First-principles data

At the DFT-r2SCAN level, Al$_2$In$_3$As$_3$Sb$_2$ (R3m) (+1.5% biaxial strain in the (10-10) plane) shows an E$_{strained}$ − E$_{unstrained}$ of 4.165 meV/atom and a mean in-plane stress (negative in compression) of 1.554 GPa.
At the PET-OMat-S (machine-learned potential) level, alpha-Mg$_2$C$_3$ (-3.6% biaxial strain in the (001) plane) shows an E$_{strained}$ − E$_{unstrained}$ of 19.58 meV/atom and a mean in-plane stress (negative in compression) of -6.830 GPa.
According to PET-OMAD-S (machine-learned potential), Al$_4$YSr (F-43m) (+0.5% biaxial strain in the (110) plane) has an E$_{strained}$ − E$_{unstrained}$ of 0.391 meV/atom and a mean in-plane stress (negative in compression) of 0.631 GPa.
According to DFT-r2SCAN, ZrGeO4 (I41/a) (+1.6% biaxial strain in the (100) plane) has an E$_{strained}$ − E$_{unstrained}$ of 6.097 meV/atom and a mean in-plane stress (negative in compression) of 5.667 GPa.